With DFT-PBEsol, we obtain for Ra4SbP3H4 [R3m] a lowest q = 0 optical phonon frequency ν_opt (minus sign if imaginary) of 34.74 1/cm.

Calculations on monoclinic gallium germanium telluride [C2/m, #12] (+1.5% uniaxial strain parallel to [100]) with rVV10 (remark: doubtful: it relaxed to a cell whose proportions differ from the given one's by over 8%) yield a lowest q = 0 optical phonon frequency ν_opt (minus sign if imaginary) of 38.00 1/cm.

With DFT-r2SCAN, we obtain for Y2C electride [R-3m] (+1.6% biaxial strain in the (0001) plane, other dimensions held) a lowest q = 0 optical phonon frequency ν_opt (minus sign if imaginary) of 124.8 1/cm.

With DFT-HSE06, we obtain for B2 CoGa [Pm-3m, #221] (+1% equibiaxial strain in (111)) a lowest q = 0 optical phonon frequency ν_opt (minus sign if imaginary) of 226.0 1/cm.

With EAM (force field), we obtain for tetragonal Ti4Fe [I4/m, #87] (at 6 GPa) a lowest q = 0 optical phonon frequency ν_opt (minus sign if imaginary) of 151.8 1/cm.

With DFT-PBEsol, we obtain for hexagonal cuprous nitride [P6_322, #182] a lowest q = 0 optical phonon frequency ν_opt (minus sign if imaginary) of -47.74 1/cm.

Calculations on monoclinic Ba2CdB2O6 [C2/m, #12] (+1% uniaxial strain parallel to [010]) with DFT-r2SCAN yield a lowest q = 0 optical phonon frequency ν_opt (minus sign if imaginary) of 83.35 1/cm, an average high-frequency dielectric constant of 3.367 and a polarization-averaged long-wavelength refractive index of 1.835.

With HSEsol, we obtain for tetragonal CaNi3B [P4mm, #99] (at the lattice parameters of CaPt3B) (remark: doubtful: a control may not isolate what it is meant to, or may not be quite as described) a lowest q = 0 optical phonon frequency ν_opt (minus sign if imaginary) of 116.6 1/cm.

Calculations on hexagonal Pt5Al [P-62m, #189] (at the lattice parameters of Pt5In) with DFT-PBEsol yield a lowest q = 0 optical phonon frequency ν_opt (minus sign if imaginary) of 55.29 1/cm.

With r2SCAN+D3(BJ), we obtain for trigonal Hf2TiSe6 [P-3m1, #164] a lowest q = 0 optical phonon frequency ν_opt (minus sign if imaginary) of 18.35 1/cm.

With DFT-HSE06, we obtain for tetragonal Pd3CuSn2 [P4/mmm, #123] a lowest q = 0 optical phonon frequency ν_opt (minus sign if imaginary) of 48.49 1/cm.

Calculations on hexagonal Sn2Se [P6_3/mmc, #194] with HISS yield a lowest q = 0 optical phonon frequency ν_opt (minus sign if imaginary) of -70.92 1/cm.

With SevenNet-0 (machine-learned potential), we obtain for orthorhombic RhAuAg4 [Pmmm, #47] a lowest q = 0 optical phonon frequency ν_opt (minus sign if imaginary) of 35.91 1/cm.

Calculations on tetragonal Cd2Y6Ga3Si [I4mm, #107] with SevenNet-l3i5 (machine-learned potential) yield a lowest q = 0 optical phonon frequency ν_opt (minus sign if imaginary) of 51.49 1/cm.

Calculations on rhombohedral CdNiC2O6 [R-3, #148] (-2% equibiaxial strain in (0001)) with DFT-HSE06 yield a lowest q = 0 optical phonon frequency ν_opt (minus sign if imaginary) of 135.2 1/cm.

With DFT-r2SCAN, we obtain for tetragonal Cs2TiBr5I [I4mm, #107] a lowest q = 0 optical phonon frequency ν_opt (minus sign if imaginary) of 30.60 1/cm, an average high-frequency dielectric constant of 3.743 and a polarization-averaged long-wavelength refractive index of 1.935.

Calculations on trigonal Y3Sb2Te [P-3m1, #164] with DFT-PBEsol yield a lowest q = 0 optical phonon frequency ν_opt (minus sign if imaginary) of 82.92 1/cm.

With DFT-HSE06, we obtain for tetragonal La2Sc2Si2N [I4/mmm, #139] a lowest q = 0 optical phonon frequency ν_opt (minus sign if imaginary) of 97.76 1/cm.

Calculations on monoclinic AuVO3 [Cm, #8] with PET-OMAD-S (machine-learned potential) yield a lowest q = 0 optical phonon frequency ν_opt (minus sign if imaginary) of 110.0 1/cm.

Calculations on FeS [P4/nmm] (+2% uniaxial strain along [100], other dimensions held) with r2SCAN+D3(BJ) yield a lowest q = 0 optical phonon frequency ν_opt (minus sign if imaginary) of 258.5 1/cm.

Calculations on NiAs-type baria with MACE-MPA-0 (machine-learned potential) yield a lowest q = 0 optical phonon frequency ν_opt (minus sign if imaginary) of 77.68 1/cm.

With DFT-HSE06, we obtain for monoclinic ScInW2N6 [Pm, #6] ((100) plane strained biaxially by -3%, remaining dimensions unchanged) a lowest q = 0 optical phonon frequency ν_opt (minus sign if imaginary) of 55.14 1/cm.

With DFT-r2SCAN, we obtain for cubic LaNiBi [F-43m, #216] (shear strain of +3.6% between the [001] and [110] directions) a lowest q = 0 optical phonon frequency ν_opt (minus sign if imaginary) of 95.84 1/cm.

Calculations on monoclinic BaHfN2O8 [C2/m, #12] with SevenNet-0+D3(BJ) (machine-learned potential) yield a lowest q = 0 optical phonon frequency ν_opt (minus sign if imaginary) of -36.82 1/cm.